Computed values

formula  symmetry  system  method  remark  result
Ir₂Co₂PtAl₅  C2/m, #12  -  v2-sregTM  -  DOS within ~0.2 eV of EF 0.325 states/eV per atom
W₄Al₃  I4/mmm, #139  -  GGA-PBEsol  -  DOS within ~0.2 eV of EF 0.498 states/eV per atom
CoNi3Ge2Si2  Amm2  -  rMS-RPBEl  -  DOS within ~0.2 eV of EF 0.187 states/eV per atom
Mg₂CoAl  P6₃/mmc, #194  -  HSE  -  DOS within ~0.2 eV of EF 0.559 states/eV per atom; modulus of rigidity (Hill average) 30.87 GPa; polycrystalline Young's modulus (Hill) 81.97 GPa; single-crystal elastic constant C11 129.0 GPa; single-crystal elastic constant C12 74.41 GPa; single-crystal elastic constant C13 60.11 GPa
MoW₆  C2/m, #12  at a pressure of 12 GPa  optB88-vdW  -  DOS within ~0.2 eV of EF 0.503 states/eV per atom
CaCrO₂  P4/mmm, #123  -  GGA-PBEsol  not the ground state  DOS within ~0.2 eV of EF 0.763 states/eV per atom; average Fermi velocity 2.289 10⁵ m/s; spin polarization near EF 54.78 %; highest spin moment of any atom 2.454 Bohr magnetons
RbCo₃O₆  C2/m, #12  biaxial ε∥ = -2%, (010) plane  r²SCAN  -  DOS within ~0.2 eV of EF 0.428 states/eV per atom; spin polarization near EF -99.86 %; highest spin moment of any atom 0.566 Bohr magnetons
ScNi₂Cd  Fm-3m, #225  at the lattice parameters of ScPd₂Cd  WC  -  DOS within ~0.2 eV of EF 0.785 states/eV per atom; average Fermi velocity 4.517 10⁵ m/s; highest spin moment of any atom 0.000 Bohr magnetons
La₃O  R-3c, #167  -  vdW-DF2  -  DOS within ~0.2 eV of EF 1.346 states/eV per atom
Hf₂Al  I4/mmm, #139  -  GGA-PBEsol  -  DOS within ~0.2 eV of EF 0.451 states/eV per atom; average Fermi velocity 5.280 10⁵ m/s; modulus of rigidity (Hill average) 45.92 GPa; polycrystalline Young's modulus (Hill) 121.9 GPa; single-crystal elastic constant C11 149.3 GPa; single-crystal elastic constant C12 89.23 GPa
Nb2CrRu  Fm-3m  -  GGA-PBEsol  -  DOS within ~0.2 eV of EF 0.492 states/eV per atom
W₂MoGe₂Si₄  Fmm2, #42  under +3% shear between [001] and [100]  GGA-PBEsol  -  DOS within ~0.2 eV of EF 0.132 states/eV per atom; strain-induced change in total energy 5.433 meV/atom; shear stress 4.150 GPa
PbZnTe₂  P4/mmm, #123  -  PBEsol+D3(BJ)  -  DOS within ~0.2 eV of EF 0.306 states/eV per atom; average Fermi velocity 5.604 10⁵ m/s
HfPd₂In  P4/mmm, #123  uniaxial [100] strain of +1.5%  HSE  -  DOS within ~0.2 eV of EF 0.351 states/eV per atom; average Fermi velocity 5.292 10⁵ m/s; strain-induced change in total energy 0.743 meV/atom; uniaxial stress σ (positive in tension) 1.043 GPa
MoReS4  P-6m2  at 0.5 GPa  LDA  -  DOS within ~0.2 eV of EF 0.629 states/eV per atom; highest spin moment of any atom 0.000 Bohr magnetons
copper indium diselenide  R-3m, #166  -  mBEEF  -  DOS within ~0.2 eV of EF 0.456 states/eV per atom; average Fermi velocity 4.328 10⁵ m/s